We ran RPBE on rescaled rev-vdW-DF2 geometries on interstitial F in the subsurface of Co/Si-terminated CoSi2(110) (4 F adatoms per cell (4.9 nm⁻²), the most weakly bound one moved to its preferred subsurface site no deeper than 2.15 Å while the rest remain adsorbed) (remark: the same calculation in rev-vdW-DF2 missed its lab check on pure metals; metastable, as a structure with a displaced host atom lies over 1 eV lower) and found that its energy relative to F on the surface is 3.77 eV.